First-principles data

Compound & Space group & System & Theory & Unit-cell parameter a [Å] & Cell parameter along the c axis [Å] & Mean dopant–neighbour distance over the 6 closest atoms [Å] & Relative change in volume per atom [%] \\
\hline
Hf$_{3}$Si$_{2}$ & P4/mbm & Fe dopant on a Hf site (6-fold site), 1 in 18 & r2SCAN & 6.981 & 3.633 & 2.694 & -1.284 \\